Simulation summary

formula & symmetry & functional & remark & excess enthalpy over a mechanical mixture of R-3m BaSrTe2 and R-3m BaCaTe2 [meV/atom] \\
\hline
Ba2SrCaTe4 & P2/m & TM & doubtful: it includes the strain energy of another functional's geometry & 5.019 \\